Simulation summary

Sr2Rh2GeSi (P4mm), substitutional Eu impurity at the Sr site (next to 4 Rh and 4 Si), 1/8 substitution by hybrid DFT (HSE06) → density of states within about 0.4 eV of the Fermi level 0.413 states/eV per atom, spin polarisation near the Fermi level -2.80 %, net spin moment of the cell 7.285 μB, largest spin moment on one atom 7.011 μB
CaH2 (Fm-3m) by hybrid DFT (HSE06) → lattice constant a 5.426 Å, density 1.750 g/cm³, mean distance to the nearest neighbour 2.349 Å, mean distance from H to its 4 nearest neighbours 2.349 Å [lab value: CaH2 (distorted PbCl2 type, Pnma): density 1.9 g/cm³]
InSb-IV (Cmcm), substitutional Te impurity at the In site (site 2 of 2), 1/12 substitution by GAM → density of states within about 0.4 eV of the Fermi level 0.429 states/eV per atom
Y8Sb3PTe4 (R-3m), neutral Sb-on-Y antisite (next to 3 Sb and 3 Te), 32-atom cell, from the pure elements by DFT (LDA) (remark: doubtful: it includes the strain energy of another functional's geometry) → defect formation energy 3.27 eV
AuAl (Pnma), (100) surface plane, 6.2 Å thick film by rVV10 → work function 4.43 eV
Na4AgI5 (R-3m), (11-20) surface, 6.7 Å film by HSE12 → electron affinity 2.27 eV
Sn3S3Se2Te (Cm), two-dimensional crystal, 2 layers thick by HSE06+D3 → calculated smallest direct gap 0.450 eV
β-As2Te3, two-dimensional crystal, 2 layers thick by HSE06+D3 → mean distance to the nearest neighbour 2.830 Å, height between the outermost atoms 16.66 Å